BaCuSF [P4/nmm], (100) surface, 16.1 Å film by N12-SX → EA 1.3 eV
titanium trisulfide (TiS<sub>3</sub>), neutral antisite sulfur on the titanium sublattice (STi) in a sheet, calculated in a cell of 32 atoms by SCAN (remark: doubtful) → EA 5.0 eV
monoclinic K<sub>2</sub>MgGeS<sub>4</sub>(100) [C2, no. 5], 10.6-Å-thick slab by r2SCAN → EA 3.1 eV
monoclinic ordered WSe<sub>0.5</sub>Te<sub>1.5</sub> [Cm, no. 8], two-dimensional (2D) nanosheet, 1 ML by r2SCAN+rVV10 (remark: doubtful) → EA 3.5 eV
monoclinic In<sub>3</sub>Ga<sub>3</sub>Se<sub>4</sub>Te<sub>2</sub> [Cm, no. 8], two-dimensional (2D) nanosheet, 2 layers thick by LDA (remark: doubtful) → EA 4.4 eV
Ga5PSb4 [Imm2], (100) surface, 8.5 Å film by r2SCAN → EA 3.9 eV
germanium ditelluride (GeTe<sub>2</sub>), slab model of the (001) surface, thickness ≈ 12 Å by HSE06 (remark: doubtful: this k-mesh is coarse for a metal) → EA 4.8 eV
cubic Cs<sub>2</sub>TlMnCl<sub>6</sub>(110) [Fm-3m, no. 225], 7.5-Å-thick slab by HSE06 → EA 5.4 eV
trigonal tin dioxide (SnO<sub>2</sub>) [P-3m1, no. 164], two-dimensional (2D) nanosheet, 2 layers thick by HSE06@PBE → EA 5.5 eV [measured: SnO2 (P42/mnm): electron affinity = 4.8 eV]
monoclinic lead hafnate (PbHfO<sub>3</sub>) [P2<sub>1</sub>/m, no. 11], (010) surface, 6.9-Å-thick slab by LAK → EA 2.3 eV
alpha-zirconium diiodide, two-dimensional (2D) nanosheet, 1 ML by LDA → EA 3.9 eV
Pb5SSe2Te2 [Imm2], (010) surface, 9.3 Å film by HSE06 → EA 3.6 eV
Sn3Ge2Se10 [C2/m], sheet, 2 layers by HSE06+D3(BJ) → EA 5.4 eV
yttrium iodide (YI<sub>3</sub>), yttrium-site hafnium (HfY) in a sheet, 1 out of 8 by vdW-DF-cx → EA 3.8 eV
rhombohedral GdZnPO(11-20) [R-3m, no. 166], 9.7-Å-thick slab by r2SCAN → EA 2.7 eV
pyrite-type zinc peroxide(001), 7.3-Å-thick slab by WC → EA 3.2 eV
monoclinic TiWO<sub>5</sub>(010) [Cm, no. 8], 3.8-Å-thick slab by HSE06 → EA 3.6 eV
lead(II) chloride (PbCl<sub>2</sub>), slab model of the (001) surface, thickness ≈ 9 Å, F substituted for the outermost Cl by HSE06@PBE → EA 2.3 eV
LaZnSi [I-4m2], (100) surface, 4.2 Å film by r2SCAN → EA 2.8 eV
tetragonal ordered Ba<sub>0.5</sub>Ca<sub>0.5</sub>Te<sub>2</sub>(100) [P4/nbm, no. 125], 6.9-Å-thick slab by HSE06 → EA 3.5 eV
CsRbH2Cl4 [I422], (100) surface, 10.7 Å film by PBEsol → EA 1.7 eV
tetragonal ordered Cd<sub>0.25</sub>Zn<sub>0.75</sub>O(100) [I-42m, no. 121], 9.4-Å-thick slab by HSEsol → EA 6.1 eV
monoclinic SrCa<sub>5</sub>Se<sub>6</sub>(010) [C2/m, no. 12], 12.6-Å-thick slab by HISS → EA 2.1 eV
CdI2-type VBr2 [P-3m1], sheet, 2 layers by r2SCAN+D3(BJ) (remark: not the ground state) → EA 3.0 eV